1. water attack that cleaves the Zr–N bond of the oxidized zirconium nitride surface model ZrF3-NH2 in an aqueous medium, hydrolyzed in pure water, 3 more waters included explicitly: ωB97M-V/SMD//B3LYP-D4 (remark: this method missed its lab check; the metal has fewer neighbors than in many solids, so may react far more easily than its film; the metal may hold too few waters; ωB97M-V's barriers on metals are below measured ones) Gibbs energy barrier at 25 °C (largest rise from the reactants or any minimum reached first) 45.9 kJ/mol, log10 of the Eyring rate per bond in s⁻¹ (25 °C, in pure water) 4.8
2. aqueous oxidation of the Si-Si bond of Si(OSiH3)(SiH3)(OH)-SiH3 (a cluster model of silicon with oxygen) by peracetic acid, microsolvated by 3 additional H2O, etchant at 1 M, multistep oxidative route, not the lowest identified: ωB97M-V/C-PCM//B3LYP-D4 (remark: this method missed its lab check) Gibbs energy barrier at 25 °C (largest rise from the reactants or any minimum reached first) 89.8 kJ/mol
3. Cd(OH)(H2O)2-SH + Br2 reaction in water (Cd–S bond oxidation, cluster model of CdS), extra explicit H2O: 3, etchant: 1 mol/L, reaction type: multistep oxidation: PBE0-D3(BJ)/SMD//B3LYP-D4 (remark: this method missed its lab check; the metal has fewer neighbors than in many solids, so may react far more easily than its film; the metal may hold too few waters; ωB97M-V's barriers on metals are below measured ones) Gibbs energy barrier at 25 °C (largest rise from the reactants or any minimum reached first) 49.5 kJ/mol, log10 of the Eyring rate per bond in s⁻¹ (25 °C, 1 mol/L of etchant) 4.1
4. Ga2O3 etching in water (cluster Ga(OH)2(H2O)-OGa(OH)2(H2O), Ga-O bond broken by 2 HF), extra explicit H2O: 3, etchant: 1 mol/L, preassociated, pathway: metal binds incoming ligand first: ωB97M-V/SMD//B3LYP-D4 (remark: this method missed its lab check; the metal has fewer neighbors than in many solids, so may react far more easily than its film; the metal may hold too few waters; ωB97M-V's barriers on metals are below measured ones; forms with a further bridge, which can be much lower, were left out) Gibbs energy barrier at 25 °C (largest rise from the reactants or any minimum reached first) 38.5 kJ/mol, log10 of the Eyring rate per bond in s⁻¹ (25 °C, 1 mol/L of preassociated etchant) 6.0
5. H2PO4⁻-mediated Si–N bond breaking in the Si(NH2)F2-NHSiH3 cluster model of silicon nitride in water, plus 3 explicit H2O, etchant conc. 1 M, proceeding associatively on a path other than the lowest found: ωB97M-V/C-PCM//B3LYP-D4 (remark: this method missed its lab check; the vibrations don't confirm a saddle; ωB97M-V's Si-N barriers are far below those from measured etch rates) Gibbs energy barrier at 25 °C (largest rise from the reactants or any minimum reached first) 42.9 kJ/mol
6. aqueous cleavage of the Si-P bond of SiH2(OH)-PH2 (a cluster model of phosphorus-doped silicon) by F⁻ with NH4⁺, microsolvated by 3 additional H2O, c(preassociated etchant) = 1 mol/L, associative path: ωB97M-V/C-PCM//B3LYP-D4 (remark: this method missed its lab check) Gibbs energy barrier at 25 °C (largest rise from the reactants or any minimum reached first) 39.3 kJ/mol, log10 of the Eyring rate per bond in s⁻¹ (25 °C, 1 mol/L of preassociated etchant) 5.9
7. oxidation of the Si–Sn linkage in the SiGeSn model compound SiH3–SnH3 with AcOOH in H2O, +3 explicit H2O, 1 M etchant, 1-step oxidation, alternative to the lowest route found: r²SCAN-D4/SMD//B3LYP-D4 (remark: this method missed its lab check) Gibbs energy barrier at 25 °C (largest rise from the reactants or any minimum reached first) 69.7 kJ/mol
8. the aqueous cleavage of the Si-C bond of SiF3-CF3 (a cluster model of a low-k film, as made or after a plasma) by F⁻, 3 further explicit waters, etchant at 1 mol/L, associative path: r²SCAN-D4/SMD//B3LYP-D4 (remark: this method missed its lab check) Gibbs energy barrier at 25 °C (largest rise from the reactants or any minimum reached first) 113.5 kJ/mol, log10 of the Eyring rate per bond in s⁻¹ (25 °C, 1 mol/L of etchant) -7.1
9. Si–Sb bond cleavage in Si(OH)3–SbH2 (cluster model of Sb-doped Si) by aqueous OH⁻, 3 additional explicit H₂O, etchant at 1 mol L⁻¹, associative reaction path: ωB97M-V/SMD//B3LYP-D4 (remark: this method missed its lab check) Gibbs energy barrier at 25 °C (largest rise from the reactants or any minimum reached first) 51.2 kJ/mol, log10 of the Eyring rate per bond in s⁻¹ (25 °C, 1 mol/L of etchant) 3.8, log10 of the second-order Eyring rate constant per bond in L mol⁻¹ s⁻¹ (25 °C, dilute limit) 6.2
10. Si–Si scission by HF(aq) in SiF3-SiF3 (Si cluster model), plus 3 explicit H2O, etchant conc. 1 M, proceeding associatively on a path other than the lowest found: LC-ωPBE-D3(BJ)/SMD//B3LYP-D4 (remark: this method missed its lab check; rough, as a constrained structure stands in for a saddle) Gibbs energy barrier at 25 °C (largest rise from the reactants or any minimum reached first) 92.7 kJ/mol
11. the aqueous oxidation of the Ge-H bond of GeH2(SiH3)-H (a cluster model of SiGe) by peracetic acid with HF, 3 further explicit waters, etchant at 1 mol/L, its parts already together, one-step oxidation: ωB97M-V/C-PCM//B3LYP-D4 (remark: this method missed its lab check; B3LYP-D4 and ωB97M-V disagree, so the saddle may be misplaced; probably too high, as this functional overestimates saddles with a long O-O bond; ωB97M-V's barriers for Ge and SiGe are far above those from measured etch rates) Gibbs energy barrier at 25 °C (largest rise from the reactants or any minimum reached first) 136.1 kJ/mol, log10 of the Eyring rate per bond in s⁻¹ (25 °C, 1 mol/L of preassociated etchant) -11.0
12. the aqueous cleavage of the V-O bond of VO(OH)2-OVO(OH)2 (a cluster model of V2O5) by HF, 3 further explicit waters, etchant at 1 mol/L, an alternative to the lowest path found, a path on which the metal first binds the new group: ωB97M-V/SMD//B3LYP-D4 (remark: this method missed its lab check; the metal has fewer neighbors than in many solids, so may react far more easily than its film; the metal may hold too few waters; ωB97M-V's barriers on metals are below measured ones; forms with a further bridge, which can be much lower, were left out) Gibbs energy barrier at 25 °C (largest rise from the reactants or any minimum reached first) 55.9 kJ/mol
13. HCl-induced splitting of Al(OH)2(H2O)-SbH2 (AlSb model cluster) at its Al–Sb bond under aqueous conditions, extra explicit H2O: 3, etchant: 1 mol/L, preassociated, pathway: metal binds incoming ligand first: ωB97M-V/C-PCM//B3LYP-D4 (remark: this method missed its lab check; the metal has fewer neighbors than in many solids, so may react far more easily than its film; the metal may hold too few waters; ωB97M-V's barriers on metals are below measured ones) Gibbs energy barrier at 25 °C (largest rise from the reactants or any minimum reached first) 31.0 kJ/mol, log10 of the Eyring rate per bond in s⁻¹ (25 °C, 1 mol/L of preassociated etchant) 7.4
14. HF attack on the Si-O bond of Si(OH)2-O in the Si(OH)2O(SiH2O)3 ring, a cluster model of SiO2, in water, plus 3 explicit H2O, etchant conc. 1 M, proceeding associatively on a path other than the lowest found: ωB97M-V/C-PCM//B3LYP-D4 (remark: this method missed its lab check) Gibbs energy barrier at 25 °C (largest rise from the reactants or any minimum reached first) 63.7 kJ/mol
15. the aqueous cleavage of the Si-H bond of Si(SiH3)2(OH)-H (a cluster model of silicon) by F⁻ with NH4⁺, 3 further explicit waters, etchant at 1 mol/L, its parts already together, associative path: DLPNO-CCSD(T)/CBS//B3LYP-D4 plus ωB97M-V/SMD solvation (remark: this method missed its lab check) Gibbs energy barrier at 25 °C (largest rise from the reactants or any minimum reached first) 79.0 kJ/mol, log10 of the Eyring rate per bond in s⁻¹ (25 °C, 1 mol/L of preassociated etchant) -1.0
16. H2O2-mediated oxidation of the SiGe model compound Ge(SiH3)2(OH)–H at the Ge–H bond in water, +3 explicit H2O, 1 M etchant, 1-step oxidation, alternative to the lowest route found: PBE0-D3(BJ)/SMD//B3LYP-D4 (remark: this method missed its lab check; ωB97M-V's barriers for Ge and SiGe are far above those from measured etch rates) Gibbs energy barrier at 25 °C (largest rise from the reactants or any minimum reached first) 119.6 kJ/mol
17. Si-H cleavage, Si(GeH3)3-H cluster for SiGe, HF2⁻ with NH4⁺, aqueous, microsolvated by 3 additional H2O, c(preassociated etchant) = 1 mol/L, associative path: PBE0-D3(BJ)/SMD//B3LYP-D4 (remark: this method missed its lab check) Gibbs energy barrier at 25 °C (largest rise from the reactants or any minimum reached first) 87.1 kJ/mol, log10 of the Eyring rate per bond in s⁻¹ (25 °C, 1 mol/L of preassociated etchant) -2.5
18. Si-O bond breaking by acid hydrolysis (H3O⁺, aqueous) in the Si(CH3)(OH)2-OSiH3 cluster model of a low-dielectric-constant organosilicate, 1 M etchant, no further explicit water, associative path: PBE0-D3(BJ)/SMD//B3LYP-D4 (remark: this method missed its lab check; with so few waters the barrier may be far off) Gibbs energy barrier at 25 °C (largest rise from the reactants or any minimum reached first) 80.0 kJ/mol, log10 of the Eyring rate per bond in s⁻¹ (25 °C, 1 mol/L of etchant) -1.2
19. the aqueous cleavage of the Si-Si bond of SiH(SiH3)2-SiH3 (a cluster model of silicon) by HF2⁻, no further explicit waters, etchant at 1 mol/L, an alternative to the lowest path found, associative path: LC-ωPBE-D3(BJ)/SMD//B3LYP-D4 (remark: this method missed its lab check; with so few waters the barrier may be far off) Gibbs energy barrier at 25 °C (largest rise from the reactants or any minimum reached first) 109.2 kJ/mol
20. H3O⁺-assisted cleavage of the Hf–N bond in HfF3-NHHf(OH)3 (a model cluster for the oxidized hafnium nitride surface) by HF in water, extra explicit H2O: 3, etchant: 1 mol/L, preassociated, pathway: metal binds incoming ligand first: LC-ωPBE-D3(BJ)/SMD//B3LYP-D4 (remark: this method missed its lab check; the metal has fewer neighbors than in many solids, so may react far more easily than its film; the metal may hold too few waters; ωB97M-V's barriers on metals are below measured ones; forms with a further bridge, which can be much lower, were left out) Gibbs energy barrier at 25 °C (largest rise from the reactants or any minimum reached first) 56.0 kJ/mol, log10 of the Eyring rate per bond in s⁻¹ (25 °C, 1 mol/L of preassociated etchant) 3.0
21. splitting of the Sn–N bond of SnF3-NHSn(OH)3 (a molecular model of the oxidised surface of tin nitride) on reaction with HCl in water, extra explicit H2O: 3, etchant: 1 mol/L, preassociated, pathway: metal binds incoming ligand first: r²SCAN-D4/SMD//B3LYP-D4 (remark: this method missed its lab check; rough, as its top isn't a saddle; the metal has fewer neighbors than in many solids, so may react far more easily than its film; the metal may hold too few waters; ωB97M-V's barriers on metals are below measured ones; forms with a further bridge, which can be much lower, were left out) Gibbs energy barrier at 25 °C (largest rise from the reactants or any minimum reached first) 98.8 kJ/mol, log10 of the Eyring rate per bond in s⁻¹ (25 °C, 1 mol/L of preassociated etchant) -4.5
22. Si–N bond cleavage by F⁻ in the silicon nitride cluster model Si(NH2)2(OH)-NHSiH3 in aqueous solution, plus 4 explicit H2O, etchant conc. 1 M, proceeding associatively on a path other than the lowest found: ωB97M-V/SMD//B3LYP-D4 (remark: this method missed its lab check; ωB97M-V's Si-N barriers are far below those from measured etch rates) Gibbs energy barrier at 25 °C (largest rise from the reactants or any minimum reached first) 82.5 kJ/mol
23. aqueous cleavage of the Si-O bond of Si((CH2)3NH2)(OH)2-OSiH3 (a cluster model of a low-k film or a silane's monolayer) by acid hydrolysis with H3O⁺, plus 3 explicit H2O, etchant conc. 1 M, proceeding associatively on a path other than the lowest found: LC-ωPBE-D3(BJ)/SMD//B3LYP-D4 (remark: this method missed its lab check) Gibbs energy barrier at 25 °C (largest rise from the reactants or any minimum reached first) 89.7 kJ/mol
24. aqueous cleavage of the Si-O bond of Si(OH)3-OPO(OH)2 (a cluster model of phosphosilicate glass) by OH⁻ with N(CH3)4⁺, with 3 extra waters treated explicitly, 1 mol L⁻¹ preassembled etchant, via an associative path other than the lowest path identified: ωB97M-V/SMD//B3LYP-D4 (remark: this method missed its lab check) Gibbs energy barrier at 25 °C (largest rise from the reactants or any minimum reached first) 53.3 kJ/mol